Computed values

According to LDA, Al2B3N4Sb in Cm (on the lattice of Al2B3N4As) (remark: doubtful) has a density of states within about 0.2 eV of the Fermi level of 0.085 states/eV per atom.

According to PBE, tetragonal CNV2 in P4/mmm, No. 123 (-0.8% biaxial strain in the (110) plane) has a density of states within about 0.2 eV of the Fermi level of 0.659 states/eV per atom, a mean Fermi velocity of 4.523 10⁵ m/s, an energy relative to the unstrained cell of 2.563 meV/atom and a mean in-plane stress, positive in tension of -6.030 GPa.

At the PBE level, CrB-type ScSi in Cmcm shows a density of states within about 0.2 eV of the Fermi level of 0.530 states/eV per atom and a mean Fermi velocity of 4.159 10⁵ m/s.

According to r2SCAN, hexagonal AsMn2P in P-6m2, No. 187 has a density of states within about 0.2 eV of the Fermi level of 0.508 states/eV per atom, a mean Fermi velocity of 4.063 10⁵ m/s, a spin polarisation near the Fermi level of -33.68 % and a largest spin moment on one atom of 2.914 μB.

At the r2SCAN level, EuGe2 in P6/mmm (remark: doubtful) shows a density of states within about 0.2 eV of the Fermi level of 0.611 states/eV per atom and a spin polarisation near the Fermi level of 44.07 %.

At the PBEsol level, monoclinic Al2B6Cu in C2/m, No. 12 (-1.2% biaxial strain in the (001) plane) shows a density of states within about 0.2 eV of the Fermi level of 0.178 states/eV per atom, an energy relative to the unstrained cell of 2.463 meV/atom and a mean in-plane stress, positive in tension of -3.893 GPa.

According to PBEsol, tetragonal InSb in P4/mmm, No. 123 (at 1.5 GPa) has a density of states within about 0.2 eV of the Fermi level of 0.519 states/eV per atom and a mean Fermi velocity of 11.04 10⁵ m/s.

According to PBE, rhombohedral AgCu2Ni in R-3m, No. 166 has a density of states within about 0.2 eV of the Fermi level of 0.540 states/eV per atom, a mean Fermi velocity of 5.420 10⁵ m/s, a spin polarisation near the Fermi level of -11.58 % and a largest spin moment on one atom of 0.149 μB.

According to PBEsol, rhombohedral IrMo in R-3m, No. 166 (+1.5% biaxial strain in the (0001) plane) has a density of states within about 0.2 eV of the Fermi level of 0.797 states/eV per atom, a mean Fermi velocity of 6.294 10⁵ m/s, an energy relative to the unstrained cell of 13.27 meV/atom and a mean in-plane stress, positive in tension of 9.655 GPa.

According to PBE, rhombohedral HfO4Ta in R-3m, No. 166 has a density of states within about 0.2 eV of the Fermi level of 0.879 states/eV per atom.

At the optB88-vdW level, orthorhombic VW3 in Cmmm, No. 65 shows a density of states within about 0.2 eV of the Fermi level of 0.501 states/eV per atom and a mean Fermi velocity of 6.102 10⁵ m/s.

According to BLYP, orthorhombic AlCuNb2 in Pmmm, No. 47 (+0.5% biaxial strain in the (001) plane) has a density of states within about 0.2 eV of the Fermi level of 0.711 states/eV per atom.